Simulation summary

DD-r²SCAN predicts that Rh on Ti's site in rutile TiO2 [P42/mnm] (net spin 1 μB at charge 0 and 0 μB at charge -1) (remark: depends on the cell's size; the host also self-traps holes; such values missed their lab check) has an emission width at 0 K (hole capture at charge -1) of 0.46 eV.
DFT (r2SCAN) predicts that Pb on the Mg site in MgO (net spin 1 μB at charge +1 and 0 μB at charge 0) (remark: such values missed their lab check) has an emission width at 0 K (electron capture at charge +1) of 0.74 eV and an emission width at 0 K (hole capture at charge 0) of 0.68 eV.
hybrid DFT (HSE06) gives N on the O site in zircon-type HfSiO₄ (net spin 1 μB at charge 0 and 0 μB at charge -1) (remark: such values missed their lab check) an emission width at 0 K (electron capture at charge 0) of 0.57 eV and an emission width at 0 K (hole capture at charge -1) of 0.58 eV.
DFT (r2SCAN) predicts that B on Si's site next to interstitial Mn in diamond cubic Si [Fd-3m] (net spin 5 μB at charge +1 and 4 μB at charge 0) (remark: such values missed their lab check) has an emission width at 0 K (electron capture at charge +1) of 0.08 eV and an emission width at 0 K (hole capture at charge 0) of 0.10 eV.
hybrid DFT (HSE06) gives the Mg–Si complex (Mg_{Si}–Si_{N}) in beta-Si₃N₄ [#176] (on the N site with 3 Si neighbours at a mean 1.73 Å, net spin 1 μB at charge 0 and 0 μB at charge -1, in a metastable form at charge 0) (remark: it has rearranged away from the named sites; such values missed their lab check) an emission width at 0 K (electron capture at charge 0) of 0.51 eV and an emission width at 0 K (hole capture at charge -1) of 0.52 eV.
hybrid DFT (HSE06) gives the As–Zr complex (As_{Si}–Zr_{Si}) in alpha-quartz SiO₂ [#154] (net spin 1 μB at charge 0 and 0 μB at charge -1) (remark: one charge is never the lowest (negative U); such values missed their lab check) an emission width at 0 K (electron capture at charge 0) of 0.65 eV and an emission width at 0 K (hole capture at charge -1) of 0.58 eV.
DFT (r2SCAN) gives antisite In on the P sublattice in InP (net spin 1 μB at charge -1 and 0 μB at charge -2) (remark: one charge would lose its carrier to a band; such values missed their lab check) an emission width at 0 K (hole capture at charge -2) of 0.13 eV.
hybrid DFT (HSE06) gives Mn on the Al site in sapphire (Al₂O₃) (net spin 4 μB at charge 0 and 5 μB at charge -1) (remark: such values missed their lab check) an emission width at 0 K (electron capture at charge 0) of 0.80 eV.
HISS gives Ga on the Sn site in rutile SnO₂ (net spin 1 μB at charge 0 and 0 μB at charge -1) (remark: such values missed their lab check) an emission width at 0 K (electron capture at charge 0) of 0.55 eV.
HISS predicts that As on O's site in monoclinic ZrO2 [P21/c] (on the O site with 3 Zr neighbours at a mean 2.09 Å, net spin 1 μB at charge +2 and 0 μB at charge +1) (remark: it has rearranged away from the named sites; one charge is never the lowest (negative U); the host also self-traps holes; such values missed their lab check) has an emission width at 0 K (hole capture at charge +1) of 0.41 eV.
hybrid DFT (HSE06) predicts that the P–vacancy complex (P_{N}–V_{Ga}) in GaN (net spin 0 μB at charge -1 and 1 μB at charge -2) (remark: the same atoms are lower as another defect; a lower electronic state was found; such values missed their lab check) has an emission width at 0 K (hole capture at charge -2) of 0.31 eV.
DD-r²SCAN predicts that Cl on O's site in Cu2O [Pn-3m] (net spin 1 μB at charge 0 and 0 μB at charge -1, in a metastable form at charge 0) (remark: it has rearranged away from the named sites; one charge is never the lowest (negative U); such values missed their lab check) has an emission width at 0 K (electron capture at charge 0) of 0.13 eV and an emission width at 0 K (hole capture at charge -1) of 0.13 eV.
hybrid DFT (HSE06) gives Cd on the Ge site in argutite (GeO₂) (net spin 2 μB at charge 0 and 1 μB at charge -1) (remark: such values missed their lab check) an emission width at 0 K (electron capture at charge 0) of 0.56 eV.
hybrid DFT (HSE06) predicts that the S–vacancy pair (S_{Ge}–V_{Ge}) in Ge (net spin 0 μB at charge 0 and 1 μB at charge -1) (remark: the spin is unsure; depends on the cell's size; such values missed their lab check) has an emission width at 0 K (electron capture at charge 0) of 0.08 eV and an emission width at 0 K (hole capture at charge -1) of 0.04 eV.
hybrid DFT (HSE06) predicts that Fe on Hf's site in HfZrO4 [Pc] (net spin 5 μB at charge -1 and 4 μB at charge -2) (remark: such values missed their lab check) has an emission width at 0 K (electron capture at charge -1) of 0.56 eV.
HISS predicts that the S–H complex (S_{O}–Hᵢ) in β-Ga₂O₃ [#12] (on the O site with 3 Ga neighbours at a mean 1.91 Å, net spin 1 μB at charge +2 and 0 μB at charge +1) (remark: one charge is never the lowest (negative U); the pair isn't bound at some charges; such values missed their lab check) has an emission width at 0 K (electron capture at charge +2) of 0.52 eV.
hybrid DFT (HSE06) predicts that the Ag–vacancy complex (Ag_{Zn}–V_{Zn}) in ZnO (net spin 0 μB at charge -1 and 1 μB at charge -2) (remark: such values missed their lab check) has an emission width at 0 K (electron capture at charge -1) of 0.39 eV and an emission width at 0 K (hole capture at charge -2) of 0.35 eV.
DFT (r2SCAN) gives the vacancy–F complex (V_{Si}–Fᵢ) in 4H-SiC [#186] (on the hexagonal site of Si, net spin 0 μB at charge +1 and 1 μB at charge 0) (remark: the same atoms are lower as another defect; the spin is unsure; such values missed their lab check) an emission width at 0 K (electron capture at charge +1) of 0.30 eV.
HISS predicts that Cr on B's site in cubic BAs [F-43m] (net spin 3 μB at charge 0 and 4 μB at charge -1) (remark: such values missed their lab check) has an emission width at 0 K (electron capture at charge 0) of 0.12 eV and an emission width at 0 K (hole capture at charge -1) of 0.12 eV.
HISS gives Fe on the Si site in orthorhombic Si₂N₂O [#36] (net spin 3 μB at charge +1 and 4 μB at charge 0) (remark: the spin is unsure; such values missed their lab check) an emission width at 0 K (electron capture at charge +1) of 0.67 eV.
DFT (r2SCAN) gives a vacancy of O in ceria (CeO2) [Fm-3m] (net spin 1 μB at charge +1 and 2 μB at charge 0) (remark: such values missed their lab check) an emission width at 0 K (hole capture at charge 0) of 0.28 eV.
DD-r²SCAN gives the W–vacancy complex (W_{Hf}–V_{O}) in monoclinic HfO₂ [#14] (on the O site with 3 Hf neighbours at a mean 2.08 Å, net spin 2 μB at charge +2 and 1 μB at charge +1, in a metastable form at charge +2 and +1) (remark: such values missed their lab check) an emission width at 0 K (electron capture at charge +2) of 0.47 eV.
DFT (r2SCAN) gives Cu on the B site in c-BN (net spin 2 μB at charge 0 and 1 μB at charge -1, in a metastable form at charge 0) (remark: such values missed their lab check) an emission width at 0 K (electron capture at charge 0) of 0.46 eV.
HISS predicts that a substitutional Cl dopant in cubic diamond (C) (net spin 2 μB at charge +1 and 3 μB at charge 0) (remark: the spin is unsure; such values missed their lab check) has an emission width at 0 K (electron capture at charge +1) of 0.53 eV and an emission width at 0 K (hole capture at charge 0) of 0.48 eV.